| formula | space group | system | theory | remark | result |
|---|---|---|---|---|---|
| LaNiCu$_{2}$ | R3m, No. 160 | point defect $\mathrm{V_{Cu}}^{×}$ (10-fold site), 32-atom cell, chemical potentials of the pure elements | vdW-DF-C09 | doubtful: it includes the strain energy of another functional's geometry | ΔE$_{f}$ 1.17 eV |
| Mg$_{2}$Ir$_{2}$Si | P4/mbm, No. 127 | point defect $\mathrm{V_{Si}}^{×}$, 40-atom host supercell | r2SCAN meta-GGA | - | mean outward relaxation of the nearest neighbours around the defect 0.056 angstrom; maximum host-atom displacement Δr$_{max}$ 0.086 angstrom |